First-principles data

Q: What does DFT (PBE) give for AlSb2Sc [#160]?
A: The bulk modulus B is 43 GPa.